First-principles data

formula  system  functional  remark  result
hydroxylated m-HfO2(-111) with terminal and bridging OH coverages of 2.3 and 2.3 nm⁻²  S atom (bonded to H and C, and to Hf of the surface; donating an H bond to O) of intact adsorbed PhSH, surface coverage 0.76 nm⁻²  r2SCAN ΔSCF on r2SCAN+rVV10 geometries  not checked against measurements  core-level S 2p3/2 binding-energy shift (relative to S bonded to H and C in gaseous PhSH) -1.08 eV; initial-state part of the S 2p3/2 shift (relative to S bonded to H and C in gaseous PhSH) 0.36 eV; final-state (screening) part of the S 2p3/2 shift (relative to S bonded to H and C in gaseous PhSH) -1.44 eV
clean Ru(0001)  S atom (in C2H5S; bonded to C, and to 3 Ru of the surface) of the adsorbed product of the step EtSH → SEt* + H* (EtSH dissociates at a bond to H), surface coverage 0.99 nm⁻²  r2SCAN ΔSCF on r2SCAN+rVV10 geometries  not checked against measurements; the product may have lower forms  core-level S 2p3/2 binding-energy shift (relative to S bonded to H and C in gaseous EtSH, after adding the adsorbate-free surface's work function) -1.33 eV; initial-state part of the S 2p3/2 shift (relative to S bonded to H and C in gaseous EtSH, after adding the adsorbate-free surface's work function) 2.48 eV; final-state (screening) part of the S 2p3/2 shift (relative to S bonded to H and C in gaseous EtSH, after adding the adsorbate-free surface's work function) -3.81 eV
(0001)-oriented hexagonal La2O3 with a hydroxylated surface carrying 10.0 OH sites per nm²  S atom (in C2H5S; bonded to C, and to La of the surface; accepting 4 H bonds from O) of reacted EtSH (split into C2H5S (on La) and H (on O)), surface coverage 0.83 nm⁻²  PBEsol ΔSCF on r2SCAN+rVV10 geometries  not checked against measurements; one of several forms of this termination; the surface is metastable, as it has a lower form; other products may be lower; a little less sure, as it converged slowly  S 2p3/2 XPS chemical shift with respect to gaseous ethanethiol (S bonded to H and C) -4.20 eV
MgO(100) (clean surface)  S atom (in SH; bonded to H, and to Mg of the surface; accepting an H bond from O) of reacted H2S (split into SH (on Mg) and H (on O)), surface coverage 0.71 nm⁻²  r2SCAN ΔSCF on r2SCAN+rVV10 geometries  not checked against measurements; other products may be lower  S 2p3/2 CLS relative to S coordinated to 2 H in an isolated H2S molecule -4.60 eV; initial-state contribution to the S 2p3/2 core-level shift relative to S bonded to 2 H in gas-phase H2S -2.62 eV; final-state contribution to the S 2p3/2 core-level shift relative to S bonded to 2 H in gas-phase H2S -1.98 eV